* cubic Y2O3 (space group Ia-3), F on O's site next to Hf on Y's site, charge -1, spin 1/2, on the Y site with 6 O at a mean 2.28 Å, about C1 symmetry, nucleus: Hf with 5 O at 2.05 to 2.43 Å, part of the defect, 3.96 Å from the atom with the most spin: PBEsol on HSE06 geometries (remark: hardly checked against measurements for such a metal; the isotropic part lacks core polarization) isotropic ¹⁷⁷Hf hyperfine coupling a -0.23 MHz, axial ¹⁷⁷Hf hyperfine coupling b (A∥ = a + 2b) 0.34 MHz
* GaN(10-10), with one NH2 on each top Ga and one H on each top N, etch step *Ga + *NH2 + HF(g) → *Ga-F + NH3(g) (HF turning NH2 into NH3; once the site has reacted with 1 HF), 0.99 nm² cell: r2SCAN+rVV10 change in the cell's outward dipole (after the step, with any gaseous product gone, from the surface before the step) -0.14 e Å
* amorphous In-Ga oxide (In:Ga = 3:1), O atom (bonded to 2 In and 1 Ga; 2.15 Å from the defect) at an O vacancy holding one H (charge +1; as H on metal; the missing O was bonded to 2 In and 2 Ga; nearest metals Ga at 1.9 Å, In at 2.3 Å, Ga at 2.4 Å, In at 2.5 Å and Ga at 3.4 Å): LAK on r2SCAN geometries (remark: such values missed their lab check; a learned potential made the glass; the structure isn't a minimum in HSE06; includes a lasting rearrangement of the glass) quadrupole coupling C_Q of ¹⁷O 6.15 MHz
* scandium at a Σ = 17 (410)[001] symmetrical tilt boundary in an fcc copper bicrystal, Γ = 1/0.79 atoms/nm²: RPBE (remark: the same calculation in r2SCAN missed its lab check) segregation energy from a substitutional site in bulk Cu (negative if bound) (most stable site) -1.27 eV
* amorphous SiO2 with 1.4 free OH per nm², etch step (*O)2SiF2 + HF(g) + HF(g) → (*O)SiF3 + *OH + HF(g) (HF breaking the Si-O back bond, with a second HF as the proton's relay; once the site has reacted with 1 HF), at the Si that starts bonded to F at 1.58, F at 1.58, O at 1.59 and O at 1.61 Å, whose 1.59 Å bond breaks, 1.45 nm² cell: HSE06-D3(BJ)//r2SCAN+rVV10 (remark: not checked against measurements; one patch of a glass that a learned potential made; one site of one small amorphous model; the surface is metastable, as it has a lower form) co-adsorption energy of both molecules before reaction (negative if bound) -0.92 eV
* the reaction CH3CH2CH2* → CH3CH2CH* + H* on Al-terminated Ni2Al3(10-11): harmonic transition-state theory on rev-vdW-DF2 (remark: this method missed its lab check on barriers) log10 of the forward rate constant in s⁻¹ (200 °C) -0.7, log10 of the forward rate constant in s⁻¹ (300 °C) 1.7, log10 of the forward rate constant in s⁻¹ (400 °C) 3.3, log10 of the backward rate constant in s⁻¹ (300 °C, per site at unit coverages) 1.0
* aqueous cleavage of the Si-O bond of Si(OH)2-O in the ring Si(OH)2O(SiH2O)3 (a cluster model of SiO2) by HF2⁻ with NH4⁺, 3 extra explicit H2O, [preassociated etchant] = 1 M, associative mechanism: r2SCAN-D4/SMD//B3LYP-D4 (remark: this method missed its lab check) Gibbs energy barrier at 25 °C (largest rise from the reactants or any minimum reached first) 39.7 kJ/mol, log10 of the Eyring rate per bond in s⁻¹ (25 °C, 1 mol/L of preassociated etchant) 5.8
* Y-doped wurtzite ZnO with Y on 12.5% of cation sites and charge-compensating vacancies on 6.25% of cation sites, zero pressure, single Zn$_{39}$Y$_{6}$O$_{48}$ SQS realization, lowest switching path found with all atoms free to move independently, 48 f.u.: HSE06 on r2SCAN+rVV10 geometries (remark: not checked against measurements) switching barrier 54.7 meV per formula unit